First-principles data

compound	symmetry	case	experiment	theory	result
CoTi2Ta3O12	Cmm2	-	-	r2SCAN meta-GGA	volume 11.2 Å^3/atom
Be5CaN4	I-4	-	-	r2SCAN meta-GGA	ρ 3.05 g cm⁻³; decomposition energy (negative if stable) 111 meV/atom; cohesive energy of the solid 5.16 eV per atom
BaCr5Te2Se6	C2/m	-	-	r2SCAN meta-GGA	ρ 5.81 g cm⁻³; decomposition energy (negative if stable) 33 meV/atom; cohesive energy of the solid 3.74 eV per atom; D(EF) 0.40 per eV per atom
Sn2Cd2Sb3As	C2	-	-	HSE06 hybrid DFT	calculated band gap 0.16 eV
CuPd2Sb	Fm-3m	-	-	r2SCAN meta-GGA	formation energy from the elements -0.28 eV per atom
CsGaAl2Sb2Se2	I-4m2	-	-	r2SCAN+rVV10	volume 29.4 Å^3/atom
Pd7CuS8	P-4	(1 0 0) facet, slab: large	-	r2SCAN meta-GGA	DFT-r2SCAN adsorption energy of atomic hydrogen -0.59 eV; DFT-r2SCAN adsorption energy of atomic sulfur -0.70 eV; E_ads(H) − E_ads(S) (r2SCAN) 0.11 eV
Pd16SiBi7	I4/mmm	-	-	r2SCAN meta-GGA	ρ 12.13 g cm⁻³; cohesive energy of the solid 3.84 eV per atom; D(EF) 0.39 per eV per atom
FeB	I4_1/amd	(1 1 0) facet	FeB (Pnma): work function 3.6 eV	r2SCAN meta-GGA	E_vac − EF 5.06 eV
Ti4Ge2C3	P-3m1	-	-	r2SCAN meta-GGA	bulk modulus B0 172 GPa
Ga7Zn3Ge3N13	P6_3	-	-	a fit to the RPA's screening (on r2SCAN's bands)	screening parameter 1.39 Å⁻¹
Pd3Se8	P1	-	-	r2SCAN meta-GGA	formation energy from the elements -0.26 eV per atom
AuCuTi2Si2	Pmn2_1	(1 2 0) facet, slab: large	-	BEEF-vdW, on RPBE's structures	adsorption energy ΔE_H calculated with the BEEF-vdW functional -0.11 eV
SrBaNa2K2O4	P-3m1	-	-	r2SCAN meta-GGA	formation energy from the elements -1.81 eV per atom
Ga27As26N	P1	-	-	r2SCAN meta-GGA	bulk modulus B0 74 GPa
Ta3TiLiN5	Pmm2	(0 2 1) facet	-	r2SCAN meta-GGA	E_surf 2.34 J/m²
half-Heusler PdHoSb	-	-	-	r2SCANh	formation energy from the elements -1.34 eV per atom
GaCd3Li4	P-4m2	-	-	r2SCAN+rVV10	total magnetic moment per atom 0.00 μB per atom
Y3Si2	P4/mbm	interstitial N	-	r2SCAN meta-GGA	Eb of one added N atom 3.13 eV; effective volume of one added nitrogen atom 2.2 Å3; difference in total cell magnetic moment (with minus without one interstitial N atom) -0.97 μB
TaRb3O4	P2_13	-	-	r2SCAN meta-GGA	formation energy from the elements -2.40 eV per atom
Zr2Sc2GeSi2Se	Cmcm	-	-	r2SCAN meta-GGA	total magnetic moment per atom 0.00 μB per atom
TlCa5Ge9O24	Cm	-	-	HSE06 hybrid DFT	calculated band gap 1.83 eV
Pd2Cu12AgAu9	P4mm	-	-	r2SCAN meta-GGA	total magnetic moment per atom 0.00 μB per atom
AlHg2NaTe4	I-42m	-	-	r2SCAN+rVV10	ρ 5.85 g cm⁻³; decomposition energy (negative if stable) 28 meV/atom